When CdMg3S2Se2 in P3m1 (at 8 GPa) is calculated with RPBE, the C$_{33}$ is 93.56 GPa and the C$_{44}$ is 10.31 GPa.